ZrTi2Pt4Si4 [Imm2]
functional: PET-OMat-S (machine-learned potential)
transverse speed of sound in a polycrystal: 2.684 km/s
elastic Debye temperature: 356.3 K

ZrTiSi2Se2 [P4mm, #99], neutral Si antisite on the Se site (SiSe) (4-fold site), 24-atom cell, from the pure elements
functional: HSE06 hybrid DFT
remark: doubtful: it includes the strain energy of another functional's geometry
formation energy: 2.30 eV